r2SCAN+U shifted to the HSE06 gap predicts that ScNiZnO$_4$ (C2/c, #15) has a calculated absorption onset relative to the band gap of 0.21 eV, a photon energy hν at the 10 per micron onset of direct absorption of 2.33 eV, a direct optical absorption coefficient α at λ = 589 nm of 0.00 per μm and a maximum theoretical PV efficiency for a 0.5-micrometer-thick absorber (direct absorption only) of 16.3 %.